1. MnCo₄Cd₂In (Pmmm, #47): DFT (PBEsol) polycrystalline longitudinal elastic wave velocity vl 4.666 km s⁻¹, aggregate shear-wave velocity VS 2.298 km s⁻¹, Debye temperature from elastic constants 321.7 K
2. Ru₄Zn₂SnGe (P4/mmm, #123): optB88-vdW electronic DOS in a window of about ±0.2 eV centered on the Fermi energy 1.055 states/eV per atom
3. NiB₄ (R3̄m, #166), (0001) biaxial strain, ε = -2%: MACE-MPA-0 (machine-learned potential) atomic volume 7.2 Å³ per atom
4. KRb3Cl4F4 (Amm2): r2SCAN meta-GGA theoretical bandgap 3.30 eV
5. AuTaO₃ (R3̄c, #167), lattice fixed to that of AgTaO₃: DFT (PBEsol) (remark: doubtful: two programs disagree under PBEsol) lowest Γ-point phonon frequency excluding acoustic modes (imaginary reported as negative) -44.08 cm^-1
6. K₃LaBr₆ (C2/m, #12): DFT (PBEsol) theoretical bandgap 4.08 eV
7. Sc2PtCuAl4 (Amm2): TM electronic DOS in a window of about ±0.2 eV centered on the Fermi energy 0.300 states/eV per atom
8. Sr₂BiTaO₆ (R3̄, #148): SG4 direction-averaged optical dielectric constant 5.506, mean long-wavelength refractive index 2.347, extraordinary minus ordinary refractive index -0.039
9. NiAlGe (F4̄3m, #216): optB88-vdW E_form -0.42 eV/atom
10. Pd₂CuSn₄ (R3̄m, #166): PET-OMAD-S (machine-learned potential) (remark: without LO-TO splitting) top zone-centre optical mode 224 cm^-1
11. CsRbSe (P4/nmm): PET-OMAD-S (machine-learned potential) E_form -1.05 eV/atom
12. CsSbF₆ (Fm3̄m, #225): PET-MAD-S 1.6 (machine-learned potential) E_form -2.75 eV/atom